First-principles data

Compound	Theory	Remark	Refractive index at 1550 nm
Ge8Si14Te42S36 glass	r²SCAN with HSE06's shift	a learned potential made the glass	2.997
In20Ge27Se53 glass	r²SCAN with HSE06's shift	a learned potential made the glass	3.414
amorphous Ge20Sb5S50Te25	r²SCAN with HSE06's shift	a learned potential made the glass	2.639
As15Sb40Se33S12 glass	r²SCAN with HSE06's shift	a learned potential made the glass	3.701
amorphous Ga20Si16Ge14S50	r²SCAN with HSE06's shift	a learned potential made the glass	2.665
Si6Sb5Te89 glass	r²SCAN with HSE06's shift	a learned potential made the glass	4.604
Sb5Te49Se46 glass	r²SCAN with HSE06's shift	a learned potential made the glass	4.252
amorphous Sb30In10Se50Te10	r²SCAN with HSE06's shift	a learned potential made the glass	3.421